formula & space group & case & method & remark & γ_surf [J m-2] \\
\hline
Ti6Ge5 & Ibam & (0 0 1) slab & r2SCAN & - & 1.69 \\
Ca3Ni2In3 & P-62m & (30-32) surface, no spin & r2SCAN & perhaps lowered by a distortion & 0.76 \\